Calculations on a neutral tantalum-site vacancy (site 3 of 3) in hafnium tantalum nitride HfTa3N6 (P2_1/m) (40-site supercell) with OFR2 yield a density of states within about 0.4 eV of the Fermi level of 0.129 states/eV per atom.

Calculations on a tungsten substitutional on platinum in L12-ordered Fe3Pt (substitution level 1/8) with PBEsol+DMFT yield a largest lasting moment of a d shell in the paramagnet of 1.829 μB and a largest instantaneous moment of a d shell of 2.419 μB.